trigonal GaIn₂N₃ in P3m1 by LDA → theoretical band gap 0.0 eV
cubic potassium hexachlorotellurate in Fm3̄m, on the lattice of Tl2TeCl6 by GLLB-SC → theoretical band gap 3.4 eV
hexagonal TiReS₂Te₂ in P6̄m2, at 1 GPa by r2SCAN+rVV10 → theoretical band gap 0.0 eV
orthorhombic ordered Sr₀.₂₅Ca₀.₇₅Si₂ in C222, -3.6% uniaxial strain along [010], other dimensions held by PBEsol → theoretical band gap 0.0 eV
monoclinic Ga₂Al₂GeO₈ in C2/m, -0.5% uniaxial strain along [010] by PBEsol → theoretical band gap 3.0 eV
tetragonal caesium lithium tungstate in I4̄ by HSE06@PBE → theoretical band gap 6.2 eV
ZrPtS₂Se₂, nanosheet, +0.75% uniaxial strain in its plane, at right angles to a shortest lattice vector by HSE06@PBE → theoretical band gap 1.2 eV
monoclinic HgZnGaSb₂ in P2/m, at 8 GPa by r2SCAN → theoretical band gap 0.0 eV
hexagonal rubidium telluride in P6₃/mmc, at 1.5 GPa by SCAN → theoretical band gap 2.5 eV [observed: Rb2Te (phase not stated) at ambient pressure: band gap = 3.3 eV]
Hf3ZrSe4Te4, sheet by PBEsol → theoretical band gap 0.0 eV
monoclinic ordered Ga₀.₅Al₀.₅Sb in P2/m by PBEsol → theoretical band gap 0.0 eV
monoclinic Ge₃SSeTe in Cm, +4.5% shear strain between [010] and [001] by PBE0@PBE → theoretical band gap 1.2 eV